{"formula": "Zr3Fe8Ir", "sg": "R3m", "case": "193Ir Mössbauer spectrum", "xc": "r²SCAN", "Ir isomer shift δ (vs. Ir metal) [mm/s]": 0.34}
{"formula": "LiMnNpO6", "sg": "P42nm", "xc": "r²SCAN", "electron effective mass mn* (density of states) [m0]": 34, "effective density of states for electrons at T = 300 K [cm^-3]": 5e+21, "energy difference from the first conduction band to the next with the same spin [eV]": 0.00, "hole effective mass mp* [m0]": 3.1, "mh* (DOS) [m0]": 5.3, "effective density of states in the valence band at 300 K [cm^-3]": 3.1e+20}
{"formula": "Tl3Mg2UTe6", "sg": "C2/m", "xc": "r²SCAN+rVV10", "effective mass of electrons [m0]": 2.60}
{"formula": "MnNiScSi2", "sg": "I-4m2, No. 119", "xc": "r²SCAN", "net spin moment [μB per atom]": 0.0}
{"formula": "In4MgSn4", "sg": "I4/mmm, No. 139", "xc": "r²SCAN", "occupation n_5s per In atom": 1.4, "mean energy of the filled indium 5s states measured from the Fermi level [eV]": -4.48, "occupation n_5p per In atom": 1.7, "mean energy of the filled indium 5p states measured from the Fermi level [eV]": -3.90, "occupation n_5s per Sn atom": 1.6, "mean energy of the filled tin 5s states measured from the Fermi level [eV]": -6.59}
{"formula": "CFe14La2", "sg": "P42/mnm, No. 136", "xc": "r²SCAN", "μ_0M_s [T]": 1.68, "spin polarization at EF [%]": -35, "measured": "CFe14La2 (phase not stated): saturation moment per atom = 1.62 μB (4.2 K, applied field up to 7 T)"}
{"formula": "Ru5Si3", "sg": "P63/mcm", "xc": "r²SCAN", "G [GPa]": 114, "Young's modulus [GPa]": 298, "Poisson's coefficient ν": 0.30, "density ρ [g/cm^3]": 9.30, "hydrostatic bulk modulus [GPa]": 253, "universal anisotropy factor AU": 0.37}
{"formula": "Cr4CuGaSe8", "sg": "F-43m, No. 216", "xc": "r²SCAN", "G [GPa]": 38.2, "Young's modulus [GPa]": 98.6, "Poisson's coefficient ν": 0.29, "density ρ [g/cm^3]": 5.59, "hydrostatic bulk modulus [GPa]": 78.8, "universal anisotropy factor AU": 0.18}
{"formula": "BaGeIn2Zn", "sg": "Imm2, No. 44", "xc": "r²SCAN", "unscreened Drude plasma frequency ħω_p [eV]": 3.44, "lowest principal unscreened plasma frequency [eV]": 2.71, "lowest plasmon energy ħω_pl [eV]": 11.18, "solar absorptance αs (opaque) [%]": 42, "visible light transmission (VLT) through a 10 nm film [%]": 16, "width of the energy range where the principal components of Re ε differ in sign [eV]": 0.00}
{"formula": "CuO4SnZn", "sg": "Imma, No. 74", "xc": "r²SCAN+U", "mean atoms-in-molecules (AIM) charge on Cu [e]": 1.21, "mean atoms-in-molecules (AIM) charge on Zn [e]": 1.34, "mean atoms-in-molecules (AIM) charge on Sn [e]": 2.54, "mean atoms-in-molecules (AIM) charge on O [e]": -1.27}
{"formula": "CCa2Ge2Ir2", "sg": "C2/m, No. 12", "xc": "r²SCAN", "Ge quadrupolar coupling magnitude [MHz]": 47.1, "max. NQR freq. (Ge) [MHz]": 7.85, "zz component of the C electric-field-gradient tensor in its principal axis system [×10²¹ V/m²]": -4.20, "η of the EFG at C": 0.32}
{"formula": "P2PbRb2S6", "sg": "R-3m, No. 166", "xc": "r²SCAN+rVV10", "electron effective mass mn* (density of states) [m0]": 0.18, "effective density of states for electrons at T = 300 K [cm^-3]": 1.8e+18, "gap to the next-higher conduction band [eV]": 1.04, "hole effective mass mp* [m0]": 0.19, "mh* (DOS) [m0]": 0.20, "effective density of states in the valence band at 300 K [cm^-3]": 2.2e+18}
{"formula": "SrEuCl4", "sg": "P4/mmm", "xc": "r²SCAN+rVV10", "effective mass of conduction electrons within the a–b plane [m0]": 0.64, "effective electron mass in the c direction [m0]": 0.95}
{"formula": "AgBr6LiNp", "sg": "P-31c, No. 163", "xc": "r²SCAN+U", "E_above_hull [meV atom⁻¹]": 7, "density ρ [g/cm^3]": 5.19}
{"formula": "Pd3Rb2S4", "sg": "Fddd, No. 70", "xc": "r²SCAN", "S quadrupolar coupling magnitude [MHz]": 2.92, "max. NQR freq. (S) [MHz]": 1.56}
{"formula": "La2O2Pd", "sg": "I4/mmm, No. 139", "xc": "r²SCAN", "mean atoms-in-molecules (AIM) charge on La [e]": 1.95, "mean atoms-in-molecules (AIM) charge on Pd [e]": -1.23, "mean atoms-in-molecules (AIM) charge on O [e]": -1.34}
{"formula": "Co5Ni6Ir", "sg": "Immm", "xc": "r²SCAN", "formation energy from the elements [eV/atom]": 0.0}
{"formula": "MgRh2Si", "sg": "Fm-3m, No. 225", "xc": "r²SCAN", "position of the reflectivity dip [nm]": 400, "reflectivity at the dip wavelength [%]": 35}
{"formula": "B6Ir8Y3", "sg": "Fmmm, No. 69", "xc": "r²SCAN", "bulk modulus B0 [GPa]": 240}
{"formula": "TiMn6Si6", "sg": "P6/mmm", "xc": "r²SCAN", "occupation n_3d per Ti atom": 3.0, "mean energy of the filled titanium 3d states measured from the Fermi level [eV]": -2.12, "occupation n_3d per Mn atom": 6.0, "mean energy of the filled manganese 3d states measured from the Fermi level [eV]": -2.30, "occupation n_3p per Si atom": 2.9, "mean energy of the filled silicon 3p states measured from the Fermi level [eV]": -4.05}
{"formula": "K3O6PmTm2", "sg": "C2/m, No. 12", "xc": "r²SCAN shifted to the HSE06 gap", "long-wavelength index of refraction": 1.81, "high-frequency dielectric constant": 3.27, "589 nm refractive index": 1.83, "optical anisotropy Δn in the long-wavelength limit": 0.074, "Δn at 589 nm": 0.079, "Abbe number": 42}
{"formula": "Sc3Al4Si2", "sg": "P-62m", "xc": "r²SCAN", "elastic stiffness C11 [GPa]": 170, "elastic stiffness C12 [GPa]": 57.9, "elastic stiffness C13 [GPa]": 68.8, "elastic stiffness C33 [GPa]": 146, "elastic stiffness C44 [GPa]": 72.2}
{"formula": "BiKZn", "sg": "P63/mmc, No. 194", "xc": "r²SCAN+rVV10", "DOS at the Fermi level [per eV per atom]": 0.015}
{"formula": "Al3Mg2Ni", "sg": "P63/mmc, No. 194", "xc": "r²SCAN", "ε2^inter(0.5 eV)": 52, "ε2^inter(0.75 eV)": 44, "ε2^inter(1 eV)": 56, "ε2^inter(1.25 eV)": 43, "ε2^inter(1.5 eV)": 35, "ε2^inter(2 eV)": 32}
{"formula": "C5H5ClNO4Re", "sg": "P21/c", "xc": "r²SCAN+rVV10", "mean atoms-in-molecules (AIM) charge on N [e]": -1.36, "mean atoms-in-molecules (AIM) charge on H [e]": 0.23, "mean atoms-in-molecules (AIM) charge on Re [e]": 2.91, "mean atoms-in-molecules (AIM) charge on C [e]": 0.24, "mean atoms-in-molecules (AIM) charge on O [e]": -0.95, "mean atoms-in-molecules (AIM) charge on Cl [e]": -0.12}
{"formula": "Al5Mg2Pd3", "sg": "Cmc21, No. 36", "xc": "r²SCAN", "formation energy from the elements [eV/atom]": -0.6}
{"formula": "Br2Cl2SeTl6", "sg": "C2/m, No. 12", "xc": "r²SCAN+rVV10", "zz component of the Cl electric-field-gradient tensor in its principal axis system [×10²¹ V/m²]": -2.37, "η of the EFG at Cl": 0.14, "Cl quadrupolar coupling magnitude [MHz]": 4.69, "max. NQR freq. (Cl) [MHz]": 2.35}
{"formula": "GaSc4Zn", "sg": "C2/m, No. 12", "xc": "r²SCAN", "Ga quadrupolar coupling magnitude [MHz]": 11.2, "max. NQR freq. (Ga) [MHz]": 5.68}
{"formula": "Ag2Sn3I8", "sg": "C2/m", "xc": "r²SCAN+rVV10", "mean atomic volume [Å3/atom]": 39}
{"formula": "AuSnV2", "sg": "I4/mmm, No. 139", "xc": "r²SCAN", "minimum gold–tin bond distance d_min [Å]": 2.84, "V–V nearest-neighbor distance [Å]": 2.84}
{"formula": "In2NiPt2ZnZr3", "sg": "Amm2, No. 38", "xc": "r²SCAN", "optical dielectric constant (real part, 633 nm)": 5.3, "imaginary part of the dielectric function at 633 nm": 27}
{"formula": "CrNbO6Ra2", "sg": "Fm-3m, No. 225", "xc": "r²SCAN+U", "formation energy from the elements [eV/atom]": -3.0}